First-principles data

crystal & case & functional & remark & W 4f7/2 core-level binding energy relative to E_F (calibrated against one experimental peak) [eV] & binding energy offset of the tungsten 4f7/2 photoemission peak from the substrate's own peak [eV] & W 4f7/2 core-level shift excluding final-state screening, relative to the same line of the substrate [eV] & final-state (screening) contribution to the W 4f7/2 binding energy shift from the substrate line [eV] \\
\hline
W(110) (clean surface) & surface W atom (bonded to 10 W, and to C of the adsorbate; level with the adsorbate-free surface's top heavy atom) beside intact adsorbed imidazole, coverage 0.88 per nm² & r²SCAN ΔSCF on r²SCAN+rVV10 geometries & its lab check passed, but had no case like this & 31.14 & -0.25 & -0.12 & -0.13 \\